Computed values

Task: estimate the HSE06-D3(BJ)//r2SCAN+rVV10 result for the reaction Si-H* + Al(OMe)3 → Si-Al(OMe)2* + MeOH (ligand exchange on a hydrogen-ended surface) on Si(100)-2×1 fully terminated by H–Si–Si–H dimers (A_cell = 1.18 nm²) (remark: not checked against measurements).
Answer: E(TS) − E(adsorbed reactants) 0.90 eV, transition state energy ETS referenced to the non-interacting reactants 0.21 eV, transition-state energy relative to the adsorbed products 1.00 eV and maximum rise in energy from any state to a later one on the full reaction and desorption profile 1.17 eV

Task: estimate the HSE result for Sc_Si in zinc-blende CSi (3C polytype, charge 0, spin 1/2, about C3v symmetry, nucleus: Si with 4 C at 1.84 to 1.90 Å, 3.86 Å from the atom with the most spin, mean of 6 alike) (remark: the isotropic part lacks core polarization).
Answer: ²⁹Si a_iso 0.92 MHz and ²⁹Si anisotropic HFCC A_aniso (A∥ = A_iso + 2A_aniso) -0.23 MHz

Q: What does rev-vdW-DF2 give for the dissociation of CHC* into C2* and H* on the Si-terminated NbSi2(10-12) surface precovered with 11.7 Si atoms/nm² (slab cell with a surface area of 1.53 nm²) (remark: the layer has a lower arrangement that the search missed; the barrier may be too high, as the path starts above the reactants' lowest state; the surface itself rearranges; a lower path, on which other bonds change too, may exist)?
A: The C–H distance in the transition state, breaking bond is 1.54 Å, the imaginary frequency of the transition state (magnitude, rigid slab) is 891 cm-1, the Bader charge on the adsorbate in the transition state (net) is -2.04 e and the ZPE correction to the forward barrier is -0.19 eV.

Task: estimate the HSE result for the (Ca_Al–Si_Al) defect complex in corundum (Al2O3) (most stable geometry for each charge state) (remark: the supercell may bias an open shell's anisotropy; not checked against measurements).
Answer: rate of change of the formation energy with equibiaxial tensile strain in (001), charge +1, Fermi level at the top of the valence band -175 meV/%, rate of change of the formation energy with uniaxial-stress tensile strain along [100], q = +1, Fermi energy at the valence band edge, lowest value over orientations -92 meV/% and formation energy change per unit tensile strain under [100] uniaxial stress, highest value over orientations, q = +1, EF at the valence band maximum -40 meV/%

Task: estimate the HSE06 on r2SCAN geometries result for an In atom (bonded to 6 O; 3.59 Å from the defect) at interstitial H (charge -1; as H on metal; nearest metals In at 1.9 Å, In at 1.9 Å, In at 3.2 Å, In at 3.2 Å and In at 3.5 Å) in amorphous In-Zn oxide (In:Zn = 5:1) (remark: such values missed their lab check, which had only other elements; a learned potential made the glass; usually not the lowest form at this charge; includes a lasting rearrangement of the glass).
Answer: C_Q(¹¹⁵In) -269 MHz

Q: What does r²SCAN give for an O atom (bonded to 3 In; 2.87 Å from the defect) at interstitial H (charge +1; as a hydroxyl; nearest metals In at 2.6 Å, In at 2.6 Å, In at 2.6 Å, In at 2.8 Å and In at 3.2 Å) in amorphous oxide of In and Ga in the atomic ratio 3:1 (remark: not checked against measurements; a learned potential made the glass; includes a lasting rearrangement of the glass; without the cell's charged background, about 0.2 eV higher per unit of positive charge; with the core hole its sign may differ)?
A: The initial-state contribution to the O 1s binding energy shift from the average over O atoms in the defect-free film is -0.35 eV and the initial-state chemical shift of the O 1s XPS binding energy from the same atom's defect-free value is 0.10 eV.

Q: What does r2SCAN+rVV10//rev-vdW-DF2 give for the reaction Co(Me-amd)2(g) + 8 H2O(g) → Co(s) + 4 CO2(g) + 4 HCN(g) + 15 H2(g) (Me-amd: N,N'-dimethylacetamidinate) (remark: this method missed its lab check, putting depositions too far uphill)?
A: The ΔEel for the reaction is 11.80 eV, the thermodynamic driving force as ΔG of reaction at 200 °C, each gas at 1 bar is 0.64 eV, the thermodynamic driving force as ΔG of reaction at 300 °C, each gas at 1 bar is -1.04 eV and the thermodynamic driving force as ΔG of reaction at 400 °C, each gas at 1 bar is -2.76 eV.

Q: What does HSE06 (relaxed in HSE06) give for Cl_O in low-density a-InGaZnO4 (5.24 g/cm³) (site-averaged) (remark: a learned potential made the glass; not checked against measurements; some of its traps are shallow in r2SCAN, and may ionise in a larger cell)?
A: The (+/-) CTL below the CBM is -0.47 eV.

Q: What does HSE06 ΔSCF on r2SCAN geometries give for an O atom (of a hydroxyl; neighbours Zn at 2.06 Å (which has 5 O), Zn at 2.08 Å (4 O), Ga at 2.09 Å (5 O); H at 0.974 Å; 0.97 Å from the defect) at interstitial H (charge -1; as a hydroxyl; nearest metals Zn at 2.5 Å, Ga at 2.6 Å, Ga at 2.6 Å, Zn at 2.7 Å and Zn at 2.9 Å) in amorphous oxide of Ga and Zn in the atomic ratio 1:1 (remark: a learned potential made the glass; metals trap two of the electrons; without the cell's charged background, about 0.2 eV higher per unit of positive charge)?
A: The O 1s XPS binding energy shift vs. the mean over O atoms in the defect-free film is 0.71 eV.

Task: estimate the HSE06-D3(BJ)//r2SCAN+rVV10 result for the reaction O-La(iPrCp)2* + H2O + H2O → O-La(iPrCp)(OH)* + iPrCpH + H2O (co-reactant's ligand exchange; following O-H* + La(iPrCp)3 → O-La(iPrCp)2* + iPrCpH; the grafted La is bonded to two O and two OH of the surface) on α-cristobalite SiO2(101) with 4.9 single silanols per nm² (1.63 nm² cell) (remark: not checked against measurements).
Answer: co-adsorption energy of both molecules before reaction, negative if bound -1.61 eV, energy of the separated products relative to the separated reactants 0.49 eV, reaction energy from separated reactants to separated products at the most favorable site found 0.46 eV, E(adsorbed products before desorption) − E(separated reactants) -0.98 eV and E_des of both gaseous products 1.47 eV

Task: estimate the rev-vdW-DF2//r2SCAN+rVV10 result for the reaction Zn(OiPr)2* → Zn vacancy + Zn(OiPr)2(g) at a top Zn atom (originally bonded to 5 F) on ZnF2(110) surface (1.65 nm² slab cell) (remark: not checked against measurements; a state may be metastable).
Answer: E_des of the etch product 3.53 eV

Task: estimate the r²SCAN result for O interstitial near the amorphous HfO2/amorphous InGaZn4O7 interface (0.3 Å into the amorphous HfO2 from interface 2, bonded to 1 O at charge +2, bonded to 1 Hf + 1 In + 1 Zn at charge -2, Fermi level at the VBM of amorphous InGaZn4O7, against O2 molecules) (remark: one site in one model; the defect moves or rebonds away from this site; not converged with the cell's size; not checked against measurements).
Answer: E^f (q = 0) 0.70 eV